{"compound": "Al5PSb4", "space_group": "I-4", "system": "neutral Sb vacancy, 40-atom cell", "method": "PBEsol", "calculated energy gap between occupied and unoccupied states [eV]": 0.000}
{"compound": "orthorhombic InGa4N5", "space_group": "Imm2, no. 44", "system": "Si substitutional on N (Si_N) (next to 2 Ga and 2 In), 1 of 15 replaced", "method": "r2SCAN", "calculated energy gap between occupied and unoccupied states [eV]": 0.162}
{"compound": "Si", "space_group": "Ia-3", "system": "Zn substituting for Si, 1 in 64", "method": "r2SCAN+SOC", "calculated energy gap between occupied and unoccupied states [eV]": 0.000}
{"compound": "monoclinic Ge9Si5", "space_group": "Cm, no. 8", "system": "neutral Ge monovacancy (V_Ge) (site 3 of 9), 42 atoms/cell", "method": "LDA", "calculated energy gap between occupied and unoccupied states [eV]": 0.000}
{"compound": "orthorhombic In3As2Sb", "space_group": "Pmm2, no. 25", "system": "neutral In monovacancy (V_In) (site 3 of 4), 24 atoms/cell", "method": "r2SCAN", "calculated energy gap between occupied and unoccupied states [eV]": 0.000}
{"compound": "PtGeTe", "space_group": "Pca21", "method": "r2SCAN+SOC", "calculated energy gap between occupied and unoccupied states [eV]": 0.158}
{"compound": "tetragonal AgVF6", "space_group": "P4_2/mcm, no. 132", "system": "neutral F monovacancy (v_F) (site 2 of 2), 32 atoms/cell", "method": "DD-PBE0", "calculated energy gap between occupied and unoccupied states [eV]": 2.335, "M_tot per cell [μ_B]": 1, "maximum atom-resolved spin moment [μ_B]": 0.809}
{"compound": "monoclinic In3Ga4AlSb8", "space_group": "Cm, no. 8", "system": "neutral Sb antisite on the In site (Sb_In) (site 1 of 3), 48 atoms/cell", "method": "M08-SO", "remark": "doubtful: the step to a band edge, which was taken from another method's bands, may not hold here", "calculated energy gap between occupied and unoccupied states [eV]": 0.000}
{"compound": "monoclinic Rb2OsF2Cl4", "space_group": "C2/m, no. 12", "system": "neutral Os antisite on the Rb site (Os_Rb), 36 atoms/cell", "method": "HSE06", "calculated energy gap between occupied and unoccupied states [eV]": 1.283, "M_tot per cell [μ_B]": 7, "maximum atom-resolved spin moment [μ_B]": 1.169}
{"compound": "monoclinic BiAs3Se6", "space_group": "P2_1/m, no. 11", "system": "Sb substitutional on Se (Sb_Se) (site 2 of 6), 1 of 24 replaced", "method": "HSE06", "calculated energy gap between occupied and unoccupied states [eV]": 0.000}
{"compound": "Ga3AlAs2Sb2", "space_group": "Pm", "system": "neutral As-on-Sb antisite (next to 4 Ga), 32-atom cell", "method": "SCAN+rVV10", "calculated energy gap between occupied and unoccupied states [eV]": 0.000}
{"compound": "trigonal Ba3MgTa2O9", "space_group": "P-3m1, no. 164", "system": "Mo substitutional on Ta (Mo_Ta), 1 of 6 replaced", "method": "DD-RSH-CAM", "calculated energy gap between occupied and unoccupied states [eV]": 3.353, "M_tot per cell [μ_B]": 1}
{"compound": "YSeF", "space_group": "P-6m2", "system": "As substituting for Se, 5.56% As", "method": "r2SCAN0", "remark": "doubtful", "calculated energy gap between occupied and unoccupied states [eV]": 1.748}
{"compound": "InGa6As7", "space_group": "Cm", "system": "Bi substituting for As (site 5 of 7), 1 in 21", "method": "PBEsol", "calculated energy gap between occupied and unoccupied states [eV]": 0.016}
{"compound": "monoclinic InGa3As3Sb", "space_group": "Pm, no. 6", "system": "C substitutional on As (C_As) (next to 3 Ga and 1 In), 1 of 12 replaced", "method": "r2SCAN", "calculated energy gap between occupied and unoccupied states [eV]": 0.000}
{"compound": "rhombohedral BiFeO3", "space_group": "R3c", "system": "Pd substituting for Fe, 1 in 6", "method": "vdW-DF-cx", "calculated energy gap between occupied and unoccupied states [eV]": 0.000}
{"compound": "hexagonal Ti3Al", "space_group": "P6_3/mmc, no. 194", "system": "Sc substitutional on Ti (Sc_Ti), 1 of 18 replaced", "method": "HSE06", "calculated energy gap between occupied and unoccupied states [eV]": 0.000}
{"compound": "cubic MgInBi", "space_group": "F-43m, no. 216", "method": "HSE06", "calculated energy gap between occupied and unoccupied states [eV]": 0.055}
{"compound": "rhombohedral CdIn4P4S", "space_group": "R3m, no. 160", "system": "Ge substitutional on In (Ge_In) (site 4 of 4), 1 of 16 replaced", "method": "HISS", "calculated energy gap between occupied and unoccupied states [eV]": 0.000}
{"compound": "LiNbO3-type LiTaO3", "system": "Be substitutional on Li (Be_Li), 1 of 8 replaced", "method": "DD-r2SCANH", "calculated energy gap between occupied and unoccupied states [eV]": 0.000}
{"compound": "alpha-Sr2CuB2O6", "system": "neutral Cu antisite on the Sr site (Cu_Sr), 44 atoms/cell", "method": "HSE06", "calculated energy gap between occupied and unoccupied states [eV]": 2.151, "M_tot per cell [μ_B]": 5, "maximum atom-resolved spin moment [μ_B]": 0.747}
{"compound": "HfS3", "space_group": "P21/m", "system": "Ir substituting for Hf, 25% Ir", "method": "GW (G₀W₀@HSE06)", "calculated energy gap between occupied and unoccupied states [eV]": 1.260}
{"compound": "orthorhombic MgV2O5", "space_group": "Cmcm, no. 63", "system": "Cd substitutional on vanadium (Cd_V), 12.5% Cd doping", "method": "HSE06", "calculated energy gap between occupied and unoccupied states [eV]": 1.420, "M_tot per cell [μ_B]": 5, "maximum atom-resolved spin moment [μ_B]": 1.005}
{"compound": "Pb2SeTe", "space_group": "I41/amd", "system": "neutral Se-on-Pb antisite, 32-atom cell", "method": "HSE06", "remark": "doubtful: the moment doesn't fit the electron count, so bands are partly filled on this k-mesh", "calculated energy gap between occupied and unoccupied states [eV]": 0.000, "M_tot per cell [μ_B]": 1, "maximum atom-resolved spin moment [μ_B]": 0.360}
{"compound": "monoclinic Sb4Te2Se", "space_group": "C2/m, no. 12", "method": "LDA", "calculated energy gap between occupied and unoccupied states [eV]": 0.000}
{"compound": "monoclinic VB2F8", "space_group": "C2/m, no. 12", "system": "neutral F self-interstitial (F_i), 33 atoms/cell", "method": "HSE06+D3(BJ)", "calculated energy gap between occupied and unoccupied states [eV]": 2.256, "M_tot per cell [μ_B]": 8, "maximum atom-resolved spin moment [μ_B]": 2.465}
{"compound": "tetragonal BaIn2Ir4Sn4", "space_group": "I-42m, no. 121", "system": "As substitutional on Sn (As_Sn), 1 of 12 replaced", "method": "PBEsol", "calculated energy gap between occupied and unoccupied states [eV]": 0.000}
{"compound": "triclinic MgHg5SeTe5", "space_group": "P1, no. 1", "method": "LDA", "calculated energy gap between occupied and unoccupied states [eV]": 0.000}
{"compound": "monoclinic Ba2VO4", "space_group": "P2_1/c, no. 14", "system": "As substitutional on O (As_O) (site 4 of 4), 1 of 16 replaced", "method": "r2SCAN+D3(BJ)-ATM", "calculated energy gap between occupied and unoccupied states [eV]": 0.398}
{"compound": "AlSb", "space_group": "F-43m", "system": "Pt substituting for Al, 1 in 27", "method": "PBEsol", "calculated energy gap between occupied and unoccupied states [eV]": 0.000}
{"compound": "triclinic In5AlAs2Sb4", "space_group": "P1, no. 1", "system": "neutral As antisite on the Sb site (As_Sb) (site 4 of 4), 36 atoms/cell", "method": "HSE06", "calculated energy gap between occupied and unoccupied states [eV]": 0.173}
{"compound": "monoclinic In5Ga2P4As3", "space_group": "Cm, no. 8", "method": "vdW-DF2", "calculated energy gap between occupied and unoccupied states [eV]": 0.000}